First-principles data

the aqueous oxidation of the Si-H bond of Si-H at a corner of a ten-atom cage cut from silicon and capped with H, as on a (111) face (a cluster model of silicon) by peracetic acid, 3 further explicit waters, etchant at 1 mol/L, one-step oxidation by PBE0-D3(BJ)/SMD//B3LYP-D4 (remark: this method missed its lab check) => relative Gibbs energy of the pre-reactive complex (25 °C, separated reactants as zero) 20.7 kJ mol⁻¹, free energy barrier from the separated reactants at 25 °C for forming Si–O and H–O bonds and breaking Si–H and O–O bonds with transfer of 4 H 104.9 kJ mol⁻¹, ΔG_PC relative to isolated reactants (T = 25 °C) -377.8 kJ mol⁻¹
aqueous cleavage of the Si-Si bond of SiH2(OH)-SiH2BH3⁻ (a cluster model of boron-doped silicon) by F⁻, 3 further explicit waters, etchant at 1 mol/L, associative path by ωB97M-V/SMD//B3LYP-D4 (remark: this method missed its lab check; continuum solvation is poor at so high a charge) => relative Gibbs energy of the pre-reactive complex (25 °C, separated reactants as zero) 30.5 kJ mol⁻¹, ΔG of TS1 for Si-F bond formation at 25 °C with respect to the separate reactants 69.7 kJ mol⁻¹, Gibbs free energy of the intermediate (adduct) relative to the separated reactants at 25 °C 53.5 kJ mol⁻¹, Gibbs free energy of TS2 (Si–Si cleavage with 2 H transfers) relative to the separated reactants at 25 °C 126.2 kJ mol⁻¹, ΔG_PC relative to isolated reactants (T = 25 °C) -66.7 kJ mol⁻¹
Ge–Si bond cleavage in Ge(SiH3)(OH)2-SiH3 (a cluster model of SiGe) by HF together with H3O⁺ in aqueous solution, 3 further explicit waters, etchant at 1 mol/L, its parts already together, associative path by r2SCAN-D4/SMD//B3LYP-D4 (remark: this method missed its lab check) => relative Gibbs energy of the pre-reactive complex (25 °C, separated reactants as zero) 5.5 kJ mol⁻¹, Gibbs energy of activation for TS1 measured from the separated reactants (Ge-F formation and H transfer, 25 °C) 17.4 kJ mol⁻¹, relative Gibbs energy of intermediate 1 (adduct, 25 °C, separated reactants = 0) 4.5 kJ mol⁻¹, Gibbs energy of the 2nd intermediate with respect to the infinitely separated reactants at 25 °C (bond ruptured, new group attached to the centre) 157.3 kJ mol⁻¹, ΔG_PC relative to isolated reactants (T = 25 °C) -22.4 kJ mol⁻¹
the aqueous cleavage of the Ge-Ge bond of GeH(GeH3)(SiH3)-GeH3 (a cluster model of SiGe) by F⁻, 3 further explicit waters, etchant at 1 mol/L, direct path with no adduct by ωB97M-V/C-PCM//B3LYP-D4 (remark: this method missed its lab check) => relative Gibbs energy of the pre-reactive complex (25 °C, separated reactants as zero) 46.6 kJ mol⁻¹, relative free energy of the post-cleavage intermediate carrying a new group on its center (25 °C, sum of isolated reactants set to zero) 134.4 kJ mol⁻¹, Gibbs free energy of TS2 (Ge–O bond formation with H transfer) relative to the separated reactants at 25 °C 159.7 kJ mol⁻¹, ΔG_PC relative to isolated reactants (T = 25 °C) 73.7 kJ mol⁻¹
aqueous oxidation of the Si-Si bond of Si(BH3⁻)(SiH3)(OH)-SiH3 (a cluster model of silicon with boron) by HO2⁻, 3 further explicit waters, etchant at 1 mol/L, multistep oxidation by DLPNO-CCSD(T)/CBS//B3LYP-D4 plus ωB97M-V/SMD solvation (remark: this method missed its lab check; continuum solvation is poor at so high a charge) => relative Gibbs energy of the pre-reactive complex (25 °C, separated reactants as zero) 15.1 kJ mol⁻¹, ΔG of TS1 for Si-O bond formation at 25 °C with respect to the separate reactants 42.9 kJ mol⁻¹, relative Gibbs energy of the intermediate (bond unbroken, 25 °C, separated reactants = 0) 37.5 kJ mol⁻¹, G(TS2) − G(separated reactants) at 25 °C (TS2: Si–O formation, Si–Si and O–O cleavage) 53.5 kJ mol⁻¹, ΔG_PC relative to isolated reactants (T = 25 °C) -515.5 kJ mol⁻¹
the aqueous cleavage of the Si-O bond of Si(OSiH3)F2-OSiH3 (a cluster model of SiO2) by water (helped by F⁻), 3 further explicit waters, etchant at 1 mol/L, associative path by r2SCAN-D4/SMD//B3LYP-D4 (remark: this method missed its lab check) => relative Gibbs energy of the pre-reactive complex (25 °C, separated reactants as zero) 13.7 kJ mol⁻¹, ΔG of TS1 for Si-O bond formation at 25 °C with respect to the separate reactants 39.0 kJ mol⁻¹, relative Gibbs energy of intermediate 1 (adduct, 25 °C, separated reactants = 0) -3.1 kJ mol⁻¹, ΔG‡(TS2, H transfer) measured from the separated reactants at 25 °C 16.4 kJ mol⁻¹, Gibbs free energy change from the separated reactants to the second intermediate, an adduct, at 25 °C 3.5 kJ mol⁻¹, free energy of the third transition state (Si-O bond breaking with hydrogen transfer) with respect to the isolated reactants at 25 °C 35.1 kJ mol⁻¹
the aqueous cleavage of the Si-N bond of Si(NHSiH3)(OSiH3)(OH)-NHSiH3 (a cluster model of silicon oxynitride) by water, 3 further explicit waters, in pure water, associative path by ωB97M-V/SMD//B3LYP-D4 (remark: this method missed its lab check) => relative Gibbs energy of the pre-reactive complex (25 °C, separated reactants as zero) 17.3 kJ mol⁻¹, relative Gibbs energy of intermediate 1 (adduct, 25 °C, separated reactants = 0) 86.7 kJ mol⁻¹, Gibbs free energy change from the separated reactants to the second intermediate, an adduct, at 25 °C 24.7 kJ mol⁻¹, ΔG_PC relative to isolated reactants (T = 25 °C) -11.4 kJ mol⁻¹
cleavage of the Ti–O bond by H2O2 (O–O bond retained) in water for the Ti(OH)3-OTi(OH)3 cluster model of TiO2, 3 further explicit waters, etchant at 1 mol/L, a path on which the metal first binds the new group by LC-ωPBE-D3(BJ)/SMD//B3LYP-D4 (remark: this method missed its lab check; includes the metal's uptake of water; the metal may hold too few waters; forms with a further bridge, which can be much lower, were left out) => relative Gibbs energy of the pre-reactive complex (25 °C, separated reactants as zero) 11.1 kJ mol⁻¹, ΔG of TS1 for Ti-O bond formation at 25 °C with respect to the separate reactants 22.2 kJ mol⁻¹, G(first intermediate) − G(separated reactants) at 25 °C (intermediate with the bond intact and a new non-water group on the metal) 16.2 kJ mol⁻¹, relative Gibbs energy of TS2 (2 H transfers, 25 °C, separated reactants = 0) 58.7 kJ mol⁻¹, relative free energy of the bond-intact second intermediate bearing a new non-aqua ligand on the metal (25 °C, sum of isolated reactants set to zero) -1.9 kJ mol⁻¹, ΔG‡ of TS3 for Ti–O formation with H transfer at 25 °C, measured from the separated reactants 5.3 kJ mol⁻¹
the aqueous oxidation of the Ge-Sn bond of GeH3-SnH3 (a cluster model of GeSn) by H2O2, 3 further explicit waters, etchant at 1 mol/L, one-step oxidation by LC-ωPBE-D3(BJ)/SMD//B3LYP-D4 (remark: this method missed its lab check) => relative Gibbs energy of the pre-reactive complex (25 °C, separated reactants as zero) 26.7 kJ mol⁻¹, ΔG(separated reactants → TS, 25 °C) for concerted formation of Ge–O and Sn–O and cleavage of Ge–Sn and O–O 180.2 kJ mol⁻¹, ΔG_PC relative to isolated reactants (T = 25 °C) -316.2 kJ mol⁻¹
aqueous-phase Si-Si bond-breaking reaction of OH⁻ with the SiH-Si dimer of a nine-atom Si(100) cage saturated with hydrogen (a cluster model of silicon), 3 further explicit waters, etchant at 1 mol/L, associative path by PBE0-D3(BJ)/SMD//B3LYP-D4 (remark: this method missed its lab check) => relative Gibbs energy of the pre-reactive complex (25 °C, separated reactants as zero) 32.3 kJ mol⁻¹, ΔG of TS1 for Si-O bond formation at 25 °C with respect to the separate reactants 52.9 kJ mol⁻¹, relative Gibbs energy of intermediate 1 (adduct, 25 °C, separated reactants = 0) 36.0 kJ mol⁻¹, Gibbs energy change from the separated reactants to transition state 2 (Si–Si bond scission) at 25 °C 48.6 kJ mol⁻¹, Gibbs energy of the 2nd intermediate with respect to the infinitely separated reactants at 25 °C (bond ruptured, new group attached to the centre) 13.6 kJ mol⁻¹, ΔG‡ for H transfer via TS3 measured from the separated reactants at 25 °C 20.4 kJ mol⁻¹
hydrolysis of the Ga–P bond in the GaP cluster model Ga(OH)2(H2O)-PH2 by H2O in aqueous solution, 2 further explicit waters, in pure water, hydrolysis by DLPNO-CCSD(T)/CBS//B3LYP-D4 plus ωB97M-V/SMD solvation (remark: this method missed its lab check; includes the metal's uptake of water; the metal may hold too few waters) => relative Gibbs energy of the pre-reactive complex (25 °C, separated reactants as zero) 4.9 kJ mol⁻¹, Gibbs free energy of the first transition state (H transfer) relative to the separated reactants at 25 °C 76.2 kJ mol⁻¹, free-energy change at 25 °C from the separated reactants to the intermediate with the bond unbroken and no new group besides water on the metal 23.2 kJ mol⁻¹, ΔG_PC relative to isolated reactants (T = 25 °C) -0.4 kJ mol⁻¹
aqueous-phase Si–N bond breaking by NH3 in silicon nitride modeled by the Si(NH2)2(OH)-NHSiH3 cluster, 3 further explicit waters, etchant at 1 mol/L, associative path by PBE0-D3(BJ)/SMD//B3LYP-D4 (remark: this method missed its lab check) => relative Gibbs energy of the pre-reactive complex (25 °C, separated reactants as zero) 9.9 kJ mol⁻¹, ΔG of TS1 for Si-N bond formation at 25 °C with respect to the separate reactants 51.2 kJ mol⁻¹, relative Gibbs energy of intermediate 1 (adduct, 25 °C, separated reactants = 0) 46.0 kJ mol⁻¹, ΔG‡(TS2, H transfer) measured from the separated reactants at 25 °C 80.0 kJ mol⁻¹, Gibbs free energy change from the separated reactants to the second intermediate, an adduct, at 25 °C 83.1 kJ mol⁻¹, free energy of adduct intermediate IM3 with respect to the isolated reactants at 25 °C 69.7 kJ mol⁻¹